Formula	System	Functional	Remark	Result
Mg_2 cluster on the clean wurtzite ZnO(10-10) surface	lowest form found, unreacted with the surface	HSE06+D3(BJ)//r2SCAN+rVV10	the same calculation in r2SCAN+rVV10 missed its lab check; rests on an intact structure that is metastable against reacting with the surface; the program warned about an electronic state	binding energy per atom against isolated adatoms (positive if bound) 0.02 eV; energy to detach one atom as an isolated adatom 0.04 eV; binding energy per atom against free atoms (positive if bound) 1.79 eV
a 5-atom Cu cluster on bare Si(100), with buckled dimers (p(2×2))	lowest form found, unreacted with the surface	rev-vdW-DF2	the same calculation in r2SCAN+rVV10 missed its lab check; may include a change of the surface itself; an atom lies within the surface; includes the cost of raising sunken adatoms to the surface; the intact adatom is only metastable; rests on an intact structure that is metastable against reacting with the surface	binding energy per atom against isolated adatoms (positive if bound) 0.21 eV; energy to detach one atom as an isolated adatom 0.28 eV
5-atom Ti cluster on the unpassivated (001) surface of β-Mo2N-type tetragonal W2N	lowest form found, unreacted with the surface	r2SCAN+rVV10	this method missed its lab check; the intact adatom is only metastable; a larger cell may hold a lower, longer shape; rests on an intact structure that is metastable against reacting with the surface; the slab's magnetism may be an artefact; the surface is metastable, as it has a lower form	binding energy per atom against isolated adatoms (positive if bound) 0.42 eV; energy to detach one atom as an isolated adatom 0.38 eV
Co_5 on clean hexagonal La2O3(0001)	lowest form found, unreacted with the surface	GGA-PBEsol	the same calculation in r2SCAN+rVV10 missed its lab check	binding energy per atom against isolated adatoms (positive if bound) 2.18 eV; energy to detach one atom as an isolated adatom 2.52 eV; energy per atom relative to the bulk metal 1.92 eV; binding energy per atom against free atoms (positive if bound) 3.90 eV; energy to split into adsorbed clusters of 3 and 2 atoms 2.53 eV
Ni_3 supported on the 0.5 ML (2×1) phase of O chemisorbed in the threefold hollows of Mo(110)	lowest form found, including any reaction with the surface	r2SCAN+rVV10	this method missed its lab check; it reacts with the surface, and a lower structure may well be missing	binding energy per atom against isolated adatoms (positive if bound) 0.42 eV; energy per atom relative to the bulk metal 0.82 eV; binding energy per atom against free atoms (positive if bound) 4.03 eV
Re_3/ML-WS2 (ML = monolayer)	lowest form found, unreacted with the surface	r2SCAN+rVV10	this method missed its lab check; the intact adatom is only metastable; rests on an intact structure that is metastable against reacting with the surface	binding energy per atom against isolated adatoms (positive if bound) 2.43 eV; energy to detach one atom as an isolated adatom 3.95 eV
a 4-atom Ni cluster on bare RuO2(110)	lowest form found, unreacted with the surface	RPBE	the same calculation in r2SCAN+rVV10 missed its lab check; the slab's magnetism may be an artefact	binding energy per atom against isolated adatoms (positive if bound) 0.56 eV; energy per atom relative to the bulk metal 0.95 eV; binding energy per atom against free atoms (positive if bound) 3.19 eV
adsorbed magnesium cluster of 5 atoms on clean TiC(100)	lowest form found, unreacted with the surface	RPBE	the same calculation in r2SCAN+rVV10 missed its lab check; a larger cell may hold a lower, longer shape	binding energy per atom against isolated adatoms (positive if bound) 0.58 eV; energy to detach one atom as an isolated adatom 0.57 eV; energy per atom relative to the bulk metal 0.29 eV; binding energy per atom against free atoms (positive if bound) 1.04 eV; energy to split into adsorbed clusters of 3 and 2 atoms 0.83 eV
a 3-atom Ir cluster on bare Ge(100), with buckled dimers (p(2×2))	lowest form found, including any reaction with the surface	GGA-PBEsol	the same calculation in r2SCAN+rVV10 missed its lab check; may include a change of the surface itself; an atom lies within the surface; the lowest form lies wholly beneath the top layer; it reacts with the surface, and a lower structure may well be missing	binding energy per atom against isolated adatoms (positive if bound) 0.35 eV; energy per atom relative to the bulk metal 0.14 eV
adsorbed indium cluster of 2 atoms on clean InP(110)	lowest form found, unreacted with the surface	rev-vdW-DF2	the same calculation in r2SCAN+rVV10 missed its lab check; the flat form isn't level	binding energy per atom against isolated adatoms (positive if bound) 0.11 eV; energy to detach one atom as an isolated adatom 0.21 eV; binding energy per atom against free atoms (positive if bound) 2.08 eV
adsorbed tungsten cluster of 3 atoms on clean NiAl(110)	lowest form found, unreacted with the surface	r2SCAN+rVV10	this method missed its lab check	binding energy per atom against isolated adatoms (positive if bound) 1.46 eV; energy to detach one atom as an isolated adatom 2.77 eV; energy per atom relative to the bulk metal 2.68 eV; binding energy per atom against free atoms (positive if bound) 5.67 eV
graphene with an adsorbed Nb_4 cluster	lowest form found, unreacted with the surface	r2SCAN+rVV10	this method missed its lab check	binding energy per atom against isolated adatoms (positive if bound) 2.45 eV; energy to detach one atom as an isolated adatom 3.24 eV; energy per atom relative to the bulk metal 3.01 eV; binding energy per atom against free atoms (positive if bound) 3.75 eV; energy to split into adsorbed clusters of 2 and 2 atoms 4.84 eV